Compound & Case & Theory & Lowest Wiberg bond order from Ce to the ligand's O & Highest Wiberg bond order from Ce to the ligand's O & Lowest Wiberg bond order from Ce to the ligand's OH & Highest Wiberg bond order from Ce to the ligand's OH & Smallest Ce–O(water) Wiberg bond index (WBI) & Highest Wiberg bond index (WBI) between Ce and a coordinated water molecule \\
\hline
aqueous [Ce(HO$_2$)$_3$(H$_2$O)$_3$] complex & roughly tricapped trigonal prismatic, doublet, ligand bound by 3 O and 3 OH, protonated at coordinated O ×3; ligand, in any protonation state: peroxide & ωB97M-V/SMD//B3LYP-D4 with no outer waters & 0.52 & 0.54 & 0.24 & 0.25 & 0.25 & 0.26 \\